Calculated properties

At the LAK on r2SCAN geometries level, an O atom (bonded to 2 In, 1 Ga and 1 Zn at 2.03 to 2.29 Å) in a-InGaZnO4 at a low density of 5.24 g/cm³ (sample 5, generated by quenching, no defect introduced) (remark: such values missed their lab check; a learned potential made the glass) shows a C_Q(¹⁷O) of -1.82 MHz.